{"compound": "zinc on the hafnium site near the interface of a-HfO₂ on a-InGa₃Zn₂O₈", "system": "interface 2, depth 1.3 Å into a-HfO₂, 6 oxygen neighbors", "method": "HISS", "remark": "one site in one model; a metastable level in HSE06; involves a charge at which the stack's own anions bond to each other; not converged with the cell's size; a broken-symmetry spin state; the same calculation in HSE06 missed its lab check", "+2/+1 CTL referenced to the VBM of amorphous InGa₃Zn₂O₈ [eV]": 3.43}